Calculated properties

compound  symmetry  system  method  remark  formation energy relative to that of interstitial C next to a vacancy of Hf [eV]
HfAl  Cmcm  C at a vacancy of Al near Al on Hf's site  DFT-r2SCAN  not checked against measurements  -0.24